Calculated properties

Q: What does r2SCAN meta-GGA give for Fe replacing Sn in rutile SnO$_2$ (net magnetization 4 μB (q = 0), 5 μB (q = -1)) (remark: this method missed its lab check)?
A: The acceptor ionization energy (0/-) is 0.77 eV and the (0/-) CTL below the CBM is 1.01 eV.